Calculated properties

PET-OMAD-S (machine-learned potential) run on Sn5GeSi4C2 in Cm, No. 8 finished: bulk modulus B_0 = 74 GPa
DFT-LDA run on BiLi2RbBr5Cl in P1, No. 1 (remark: doubtful: it includes the strain energy of another functional's geometry) finished: RbLi2BiCl6–RbLi2BiBr6 mixing energy (R-3 endmembers as reference) = 0.027 meV/atom
HSE06 hybrid DFT run on NaScSe2 in P-3m1 finished: computed smallest direct gap = 2.998 eV
PET-MAD-S 1.6 (machine-learned potential) run on ZrRb2Br5I in I4mm, No. 107 (remark: without LO-TO splitting) finished: highest optical phonon frequency at Γ = 227 cm⁻¹
DFT-LDA run on AlGa2B2As5 in Cm, No. 8 (remark: doubtful: it includes the strain energy of another functional's geometry) finished: E_f = -0.09 eV atom⁻¹
GFN1-xTB (tight binding) run on In4P3Sb in Amm2 (remark: without LO-TO splitting) finished: highest optical phonon frequency at Γ = 328 cm⁻¹
N12 run on rhombohedral FeLaO3 finished: magnetic moment per atom = 0.48 μB/atom; vs expt.: FeLaO3 (orthorhombic perovskite, Pnma): saturation moment per atom 0.0088 μB (single crystal, in a saturating field, weak ferromagnetic moment of canted antiferromagnet, bulk)
DFT-LDA run on RuCs2O2Cl4 in I4/mmm, No. 139 finished: computed energy band gap = 1.16 eV